- (100)-oriented Ni8PtCo2 surface in C2/m, monoclinic, t_film = 18.4 Å: DFT-PBEsol magnetization M 0.83 Bohr magnetons per atom
- MgZn7O8 in C2, neutral O vacancy (site 3 of 4), 32-atom cell: EV93 calculated largest energy gap near the Fermi level 2.009 eV, calculated energy gap between occupied and unoccupied states 2.009 eV
- L11 PtCu in R-3m, Sn substituting for Pt, 12.5% Sn: r²SCAN+SOC DOS within ~0.4 eV of E_F 0.372 states/eV per atom
- Pt2SnTiSe8 in Cm, monoclinic, isolated sheet, 3-layer stack: HSE06+D3 ⟨d_NN⟩ 2.521 Å, geometric thickness (center to center of the outermost atoms) 15.53 Å, average layer-to-layer distance 6.185 Å
- AlZr4Ge7 in C2, monoclinic, neutral antisite aluminum on the germanium sublattice (AlGe) (site 2 of 5), 48-atom host supercell: DFT-PBEsol (remark: doubtful: it relaxed to a cell whose proportions differ from the given one's by over 8%) DOS within ~0.4 eV of E_F 0.235 states/eV per atom
- Al5Co4Fe in P4/mmm, tetragonal: EAM (force field) c44 70.71 GPa, ν (Hill average) 0.377, polycrystalline P-wave velocity 5.636 km/s, polycrystalline transverse sound velocity 2.503 km/s, Debye temperature from elastic constants 356.7 K
- (001)-oriented Pd6Ca2Sb surface in C2/m, monoclinic, t_film = 12.1 Å: v2-sregTM DOS within ~0.2 eV of E_F 0.442 states/eV per atom
- Bi2RuNaO6 in P21/c, monoclinic: SevenNet-l3i5 (machine-learned potential) (remark: not the ground state) atomic volume 14.1 Å³/atom
- (100)-oriented GdOCl surface in P4/nmm, tetragonal, t_film = 3.9 Å: DFT (r2SCAN) magnetization M 2.33 Bohr magnetons per atom
- InPdRhY in F-43m, cubic: hybrid DFT (HSE06) DOS within ~0.4 eV of E_F 0.529 states/eV per atom
- InAl4N5 in Imm2, neutral N vacancy (next to 3 Al and 1 In), 50-atom cell: r²SCAN+D4 net spin magnetization integrated over the cell 1 μB, largest local magnetic moment (spin contribution) 0.069 μB
- (100)-oriented Ga3RhCa surface in I4mm, tetragonal, t_film = 10.5 Å: optB88-vdW DOS within ~0.2 eV of E_F 0.521 states/eV per atom
- CsSnGaF6 in P1, neutral H interstitial, 27-atom cell: hybrid DFT (HSE06) calculated largest energy gap near the Fermi level 2.120 eV, calculated energy gap between occupied and unoccupied states 1.923 eV, net spin magnetization integrated over the cell 1 μB, largest local magnetic moment (spin contribution) 0.224 μB
- V3S4 in C2/m, monoclinic: DFT (r2SCAN) (remark: doubtful: the run may have ended in a false, metastable or unconverged electronic or spin state) E_form -1.22 eV atom⁻¹
- PdB11Si4 in P1, triclinic, widely separated impurity pair: vdW-DF3-opt1 (remark: doubtful: it includes the strain energy of another functional's geometry) pair interaction energy (negative = attractive) -1.848 eV
- Ti4Cu3 in P6/mmm: DFT-PBEsol DOS within ~0.4 eV of E_F 1.250 states/eV per atom, G_Hill 54.93 GPa, VRH-averaged elastic modulus E 145.8 GPa, c11 217.8 GPa, c12 118.0 GPa, c13 94.24 GPa
- HfMoN in P4/nmm, (100) surface, 9.5 Å film: DFT-PBEsol specific surface energy 3.25 J m⁻²
- Co4Pd3Mn2 in C2/m: DFT (r2SCAN) DOS within ~0.4 eV of E_F 0.640 states/eV per atom, spin polarisation near the Fermi level -57.44 %, largest local magnetic moment (spin contribution) 3.741 μB
- PdAu2Sn6 in C2/m, (100) surface, 15.1 Å film: hybrid DFT (HSE06) (remark: doubtful: it includes the strain energy of another functional's geometry) specific surface energy 0.66 J m⁻²
- ScI3 in R-3, sheet, 4 layers: HSE06+D3 ionization energy 6.91 eV
- (0001)-oriented Co4Fe surface in P-3m1, trigonal, t_film = 20.2 Å: DFT (r2SCAN) calculated VBM–CBM gap 0.00 eV
- (100)-oriented AuAsO4 surface in I-4, tetragonal, t_film = 9.0 Å: DFT (LDA) ionization energy 8.07 eV
- Rh2Ta in Cmcm, orthorhombic: DFT (r2SCAN) lattice constant a 3.802 Å, unit-cell parameter b 12.03 Å, lattice parameter c 3.932 Å, crystal density 14.28 g cm⁻³, ⟨d_NN⟩ 2.669 Å, shortest interatomic distance d_min 2.632 Å
- Cu2I3 in Cc, (010) surface, 6.1 Å film: DFT (r2SCAN) DOS within ~0.2 eV of E_F 1.470 states/eV per atom
- Al5GaN6 in P3m1, trigonal, neutral nitrogen vacancy (VN) (site 6 of 6), 48-atom host supercell: DFT (r2SCAN) (remark: doubtful) net spin magnetization integrated over the cell 0.185 μB, largest local magnetic moment (spin contribution) 0.011 μB
- Sr2TaNbO7 in Amm2: DFT (r2SCAN) atomic volume 14.1 Å³/atom
- ordered Hg0.375Zn0.625S0.375Se0.625 in P3m1, trigonal, neutral sulfur vacancy (VS) (site 3 of 3), pure-element reservoirs, 48-atom supercell: hybrid DFT (HSE06) formation energy 1.98 eV
- ordered Mg0.5Cd0.5S in R3m, rhombohedral: r²SCAN+D3(BJ)-ATM calculated VBM–CBM gap 2.28 eV
- (11-20)-oriented Sn2AsTe surface in R3m, rhombohedral, t_film = 4.1 Å: hybrid DFT (HSE06) calculated VBM–CBM gap 0.00 eV
- ordered Ga0.25Al0.75P0.75As0.25 in Amm2, orthorhombic, neutral antisite arsenic on the aluminum sublattice (AsAl) (next to 4 P), 32-atom host supercell: TM calculated energy gap between occupied and unoccupied states 0.211 eV
- TlLaSSe in R3m, rhombohedral: r²SCAN+SOC (remark: doubtful: it includes the strain energy of another functional's geometry) E_form -1.68 eV atom⁻¹
- ReMo3S7Te in Pm, monoclinic, neutral sulfur vacancy (VS) (site 2 of 7), 24-atom host supercell: hybrid DFT (HSE06) (remark: doubtful: the cells may be in different spin or electronic states, so their differences needn't come from the stated change) DOS within ~0.4 eV of E_F 0.206 states/eV per atom, spin polarisation near the Fermi level 17.45 %, net spin magnetization integrated over the cell 1.106 μB, largest local magnetic moment (spin contribution) 0.371 μB